Calculations on AgAsSnS4 (Imma) with PBEsol yield a formation energy of -0.3 eV per atom. With HSE06, we obtain for BeMgZn2Te4 (P-42m) a longitudinal speed of sound in a polycrystal of 4.018 km/s, a transverse speed of sound in a polycrystal of 2.167 km/s and an elastic Debye temperature of 236.3 K. With r2SCAN, we obtain for PdTe (R3m) (remark: without LO-TO splitting) a highest zone-center phonon of 190 cm⁻¹. Calculations on SrPtP (P-6m2) with PBEsol yield a formation energy of -1.1 eV per atom. With PET-OMat-S (machine-learned potential), we obtain for Na2S3 (Fdd2) a shear modulus (Hill average) of 5.93 GPa, a Young's modulus (Hill average) of 15.77 GPa, a Poisson's ratio (Hill average) of 0.330, a longitudinal speed of sound in a polycrystal of 3.659 km/s, a transverse speed of sound in a polycrystal of 1.842 km/s and an elastic Debye temperature of 205.0 K. With r2SCAN, we obtain for SrSn2 (P-3m1) a formation energy of -0.6 eV per atom. Calculations on CaCdAsH (P63mc) with PBEsol (remark: doubtful) yield a mean electronic relative permittivity of 9.638 and a long-wavelength refractive index (mean over directions) of 3.104. With r2SCAN, we obtain for Cr3Al (Fm-3m) (remark: doubtful; without LO-TO splitting) a highest zone-center phonon of 357 cm⁻¹. With r2SCAN, we obtain for Ca2OPo (P4/nmm) (remark: without LO-TO splitting) a highest zone-center phonon of 411 cm⁻¹. Calculations on SrAu3 (R-3m) with PBEsol yield an elastic Debye temperature of 156.6 K. With HSE06, we obtain for Ba2Er2O5 (C2/m) a calculated band gap of 4.5 eV. With r2SCAN+D3(BJ), we obtain for Rh2CdLi3 (Cmmm) a density of states within about 0.2 eV of the Fermi level of 0.413 states/eV per atom. Calculations on Rh4Bi4SeS3 (R3) with PBEsol yield a hole mass (harmonic mean over directions) of 0.346 m_e, a shear modulus (Hill average) of 63.64 GPa, a Young's modulus (Hill average) of 163.6 GPa, a highest zone-centre vibration of the computed cell of 303.5 cm⁻¹, an energy of mixing from RhBiSe and RhBiS in the P213 structure of 6.806 meV/atom and a Poisson's ratio (Hill average) of 0.285. Calculations on NiAlGe (F-43m) with LDA yield a density of states within about 0.2 eV of the Fermi level of 0.331 states/eV per atom and a mean Fermi velocity of 9.113 10⁵ m/s. With SevenNet-0 (machine-learned potential), we obtain for KSrCO3F (P-6m2) (-1% biaxial strain in the (0001) plane) an energy relative to the unstrained cell of 1.093 meV/atom and a mean in-plane stress, positive in tension of -1.075 GPa. With HSE06, we obtain for TlF (P4/nmm) (at 1.5 GPa) a calculated smallest direct gap of 3.708 eV.